DFT results

When Cs3HoY2Se6 in C2/m, #12 is calculated with r2SCAN+rVV10, the m_e* along a is 0.43 m0, the m_e*[010] is 0.44 m0 and the m_e* (⊥ ab) is 0.57 m0.
We ran r2SCAN+rVV10 on RhSe6Cl3 in R-3c, #167 and found that its electron effective mass in the ab plane is 2.4 m0 and its electron effective mass m_e* along the c direction is 0.80 m0.
When C14H9CuN6S in Ama2 is calculated with r2SCAN+rVV10, the m_e* along a is 3.3 m0, the m_e*[010] is 3.4 m0 and the electron effective mass m_e* along the c direction is 3.8 m0.
We ran r2SCAN+rVV10 on C8H8N2O2 in P-1, #2 and found that its electron effective mass at 10° from [10−1] is 0.93 m0, its effective mass of electrons (10° from the normal to the a–c plane) is 4.7 m0 and its electron effective mass at 7° from [101] is 8.5 m0.
We ran r2SCAN+rVV10 on Rb2Li2PaS4 in C2/m and found that its m_e*[010] is 3.0 m0 and its electron effective mass m_e* along the c direction is 9.4 m0.
We ran r2SCAN+U on MnInF6 in P-1, #2 and found that its effective electron mass at 2° to the c direction is 2.9 m0, its electron effective mass at 3° from the b axis is 5.5 m0 and its CB effective mass m_e* at 3° from the a* direction is 21 m0.
When C5H9Cl4FeN2 in P21, #4 is calculated with r2SCAN+rVV10, the CB effective mass m_e* at 2° from the a* direction is 24 m0.
We ran r2SCAN+rVV10 on cesium tin bromide (CsSnBr3) in P4/mbm, #127 and found that its electron effective mass in the ab plane is 0.95 m0 and its electron effective mass m_e* along the c direction is 0.068 m0.